Simulation summary

Compound	System	Method	Principal ¹⁷O hyperfine value (smallest in size) [MHz]	Principal ¹⁷O hyperfine value (middle in size) [MHz]	Principal ¹⁷O hyperfine value (largest in size) [MHz]	Core-polarization part of the isotropic ¹⁷O hyperfine coupling [MHz]
m-hafnium oxide	complex formed by Ba on the Hf site and the Cu interstitial, charge 0, spin 1/2, about C1 symmetry, nucleus: O with 1 Cu at 1.93 Å and 3 Hf at 2.11 to 2.22 Å, 1.93 Å from the atom with the most spin	HSE06	-23.8	-24.0	-74.0	13.3